Calculated properties

monoclinic ZrO₂, F–H complex (Fᵢ–Hᵢ), charge +1, spin 1/2, about C1 symmetry, nucleus: H with 1 O at 0.97 Å and 1 Zr at 2.42 Å, part of the defect, 4.41 Å from the atom with the most spin; r²SCAN on HSE06 geometries; isotropic ¹H hyperfine coupling a 0.11 MHz; axial ¹H hyperfine coupling b (A∥ = a + 2b) 0.80 MHz; net spin on the atom (in its Voronoi cell) 0.000 electrons